Computed values

r²SCAN gives Mg2RuIrP2 (Ibam) a principal EFG component Vzz at the Ru site of 2.31 ×10²¹ V/m².